r²SCAN run on cubic BaCuSi in P2₁3, (001) face, film 9.8 angstroms in thickness finished: mean distance to the closest neighbouring atom = 2.558 Å, z_max − z_min of the slab's atomic positions = 8.711 Å, separation of the closest pair of atoms = 2.241 Å
PBEsol run on hexagonal Gd₂O₃ in P3̄m1, (112̄0) face, film 5.6 angstroms in thickness finished: mean distance to the closest neighbouring atom = 2.201 Å, z_max − z_min of the slab's atomic positions = 3.927 Å, separation of the closest pair of atoms = 2.117 Å
r²SCAN run on NiCd3 in Pm-3m, (111) surface, 9.5 Å film finished: mean distance to the closest neighbouring atom = 2.757 Å, z_max − z_min of the slab's atomic positions = 7.660 Å, separation of the closest pair of atoms = 2.681 Å
PBEsol run on SrSnS2 in P21/m, (001) surface, 11.8 Å film finished: mean distance to the closest neighbouring atom = 2.780 Å, z_max − z_min of the slab's atomic positions = 8.788 Å, separation of the closest pair of atoms = 2.717 Å
r²SCAN run on tetragonal As₂Cu₂Sr in P4/nmm, (100) face, film 4.2 angstroms in thickness finished: mean distance to the closest neighbouring atom = 2.515 Å, z_max − z_min of the slab's atomic positions = 2.789 Å, separation of the closest pair of atoms = 2.372 Å
PBEsol run on Zr8NO2, (10-10) film, about 12 Å thick (on the ordered crystal's own axes), with Se for the outermost O finished: mean distance to the closest neighbouring atom = 2.237 Å, thickness between the outermost atoms = 11.60 Å, substituent–host nearest-neighbor distance in the film = 2.699 Å
r²SCAN run on tetragonal ScSnY in P4/nmm, (101) face, film 7.7 angstroms in thickness finished: mean distance to the closest neighbouring atom = 2.989 Å, z_max − z_min of the slab's atomic positions = 5.926 Å, separation of the closest pair of atoms = 2.918 Å
HSE06 run on cubic CeCl₆Cs₂ in Fm3̄m, (111) face, film 18.3 angstroms in thickness finished: mean distance to the closest neighbouring atom = 2.860 Å, z_max − z_min of the slab's atomic positions = 15.47 Å, separation of the closest pair of atoms = 2.595 Å
rVV10 run on monoclinic HfS₂Se₂V in C2/m, two-dimensional structure, thickness 1 layer finished: mean distance to the closest neighbouring atom = 2.499 Å, thickness between the outermost atoms = 3.190 Å, lattice constant a = 3.546 Å, length of lattice vector b = 6.174 Å
r²SCAN run on trigonal AlCo₂Si₂ in P3̄m1, (101̄0) face, film 10.1 angstroms in thickness finished: mean distance to the closest neighbouring atom = 2.261 Å, z_max − z_min of the slab's atomic positions = 8.883 Å, separation of the closest pair of atoms = 2.242 Å
PBEsol run on rhombohedral C₃Cr₂Ti₂ in R3̄m, (101̄1) face, film 5.1 angstroms in thickness finished: mean distance to the closest neighbouring atom = 1.891 Å, z_max − z_min of the slab's atomic positions = 3.770 Å, separation of the closest pair of atoms = 1.801 Å
r²SCAN run on YSc2ZrSb2 in I4mm, (100) surface, 8.3 Å film finished: mean distance to the closest neighbouring atom = 2.984 Å, z_max − z_min of the slab's atomic positions = 6.920 Å, separation of the closest pair of atoms = 2.926 Å
rVV10 run on orthorhombic CuGeO₃ in Pmma, two-dimensional structure, thickness 1 layer (remark: not the ground state) finished: mean distance to the closest neighbouring atom = 1.826 Å, thickness between the outermost atoms = 6.443 Å, lattice constant a = 2.974 Å, length of lattice vector b = 7.701 Å
PBEsol run on tetragonal AlFe₂ in I4₁/amd, (001) face, film 22.3 angstroms in thickness finished: mean distance to the closest neighbouring atom = 2.503 Å, z_max − z_min of the slab's atomic positions = 20.34 Å, separation of the closest pair of atoms = 2.445 Å
r²SCAN run on pyrite-type PbO2 in Pa-3, (001) surface, 10.8 Å film finished: mean distance to the closest neighbouring atom = 2.115 Å, z_max − z_min of the slab's atomic positions = 9.986 Å, separation of the closest pair of atoms = 2.040 Å
r²SCAN run on Mo5Ir4Rh in P4/mmm, (110) surface, 3.9 Å film finished: mean distance to the closest neighbouring atom = 2.549 Å, z_max − z_min of the slab's atomic positions = 1.755 Å, separation of the closest pair of atoms = 2.514 Å